First-principles data

According to r2SCAN, the point defect V_N⁰ in ScHf₃N₄ [Cmmm] (in the nitrogen-rich limit) has an E_f of 3.8 eV.

According to r2SCAN, the point defect V_Y⁰ in YFe₂Ga [Pmma] (in the yttrium-rich limit) has an E_f of 3.3 eV.

At the r2SCAN level, the point defect V_O⁰ in ZnRu₂O₆ [P321] (in the oxygen-rich limit) shows an E_f of 2.7 eV.

According to r2SCAN+rVV10, a neutral Te vacancy in AgGe2Te3 [Immm] (Te-rich) has an E_f of 1.3 eV.

According to r2SCAN+U, the point defect V_Mn⁰ in Nd₂NiMnO₆ [P2₁/c] (in the manganese-rich limit) has an E_f of 8.6 eV.

According to r2SCAN+rVV10, a neutral Se vacancy in pyrite-type CdSe2 [Pa-3] (Se-rich) has an E_f of 0.9 eV.

At the r2SCAN+rVV10 level, the point defect V_Te⁰ in Ag₂BeSnTe₄ [I-4] (in the tellurium-rich limit) shows an E_f of 1.7 eV.

According to r2SCAN, the point defect V_Bi⁰ in Pd₃Bi₂Te₂ [C2/m] (in the bismuth-rich limit) has an E_f of 0.9 eV.

At the r2SCAN level, the point defect V_Ba⁰ in BaPt₂Al [Pmmn] (in the barium-rich limit) shows an E_f of 3.8 eV.

At the r2SCAN+rVV10 level, a neutral Se vacancy in Cd4BeSe5 [I-4] (Se-rich) shows an E_f of 2.7 eV.

At the r2SCAN level, the point defect V_Sn⁰ in La₃PtSn [Pnma] (in the tin-rich limit) shows an E_f of 3.0 eV.

According to r2SCAN, the point defect V_Nb⁰ in monoclinic wolframite scandium niobate (in the niobium-rich limit) has an E_f of 15.1 eV.

At the r2SCAN+U level, a neutral V vacancy in GdVO4 [I41/a] (V-rich) shows an E_f of 12.5 eV.

At the PBEsol level, a neutral Sn vacancy in LaPd6Sn4 [P-6m2] (Sn-rich) shows an E_f of 2.2 eV.

At the r2SCAN+U level, the point defect V_O⁰ in Ca₅Co₃Si₄O₁₆ [P-1] (in the oxygen-rich limit) shows an E_f of 5.9 eV.

According to PBEsol, the point defect V_C⁰ in UNbC₂ [R-3m] (in the carbon-rich limit) has an E_f of 1.6 eV.

According to r2SCAN+rVV10, the point defect V_Sr⁰ in Sr₈As₅I [I-4] (in the strontium-rich limit) has an E_f of 3.6 eV.

According to r2SCAN, the point defect V_S⁰ in In₂TeS₄ [I4/m] (in the sulfur-rich limit) has an E_f of 1.5 eV.

According to r2SCAN+rVV10, the point defect V_Se⁰ in RbTlHfSe₃ [P2₁/m] (in the selenium-rich limit) has an E_f of 3.5 eV.

At the r2SCAN+rVV10 level, a neutral Se vacancy in MgCd3Se4 [Pmn21] (Se-rich) shows an E_f of 3.0 eV.

According to r2SCAN+rVV10, a neutral Se vacancy in Li2ZnSe2 [P3m1] (Se-rich) has an E_f of 3.5 eV.

According to r2SCAN+rVV10, the point defect V_Cd⁰ in cubic cadmium sulphide [F-43m] (in the cadmium-rich limit) has an E_f of 4.4 eV.

According to r2SCAN+rVV10, the point defect V_Bi⁰ in Au₂BiSb₃ [R-3] (in the bismuth-rich limit) has an E_f of 0.8 eV.

At the r2SCAN level, a neutral O vacancy in Ca4Al2Si2O11 [C2] (O-rich) shows an E_f of 5.7 eV.

According to r2SCAN, the point defect Vac_C⁰ in V₂OsC [P6₃/mmc] (in the carbon-rich limit) has an E_f of 2.1 eV.

According to r2SCAN+rVV10, a neutral Cu vacancy in CuHg2GaTe4 [I-42m] (Cu-rich) has an E_f of 0.1 eV.

At the r2SCAN level, a neutral N vacancy in Hf3Zn3N [Fd-3m] (N-rich) shows an E_f of 4.2 eV.

At the r2SCAN+rVV10 level, a neutral Cd vacancy in Cd3TeS2 [Fdd2] (Cd-rich) shows an E_f of 3.0 eV.

At the r2SCAN level, the point defect V_N⁰ in Sr₂GaPbN [P2₁/m] (in the nitrogen-rich limit) shows an E_f of 1.6 eV.

At the r2SCAN level, a neutral Br vacancy in Na4OBr2 [I4/mmm] (Br-rich) shows an E_f of 4.3 eV.

At the r2SCANh level, the point defect V_Ni⁰ in Rb₂NiAs₂ [Cmcm] (in the nickel-rich limit) shows an E_f of 1.1 eV.

According to r2SCAN, the point defect V_S⁰ in cobalt arsenic sulfide (CoAsS) [P2₁3] (in the sulfur-rich limit) has an E_f of 3.5 eV.